First-principles data

[r2SCAN meta-GGA] Ti3HfN2 (C2/m): unscreened plasma energy of free electrons = 2.45 eV, least unscreened plasma energy over polarisations = 1.70 eV, lowest plasmon = 16.16 eV, sunlight absorbed by an opaque piece = 46 %, daylight through a 10 nm film = 24 %, width of hyperbolic range = 0.00 eV
[r2SCAN+rVV10] CsAgAmTe3 (Cmcm): energy of formation = -0.98 eV per atom
[r2SCAN meta-GGA] BiAgBa2O6 (Fm-3m): interband ε2 (3 eV) = 3.6, interband ε2 (5 eV) = 1.4
[r2SCAN meta-GGA] GaPd2Ca2 (Immm): absorption of a small sphere in water (400 to 700 nm) = 31 μm²/μm³, absorption of a small sphere in water (700 to 1350 nm) = 6.6 μm²/μm³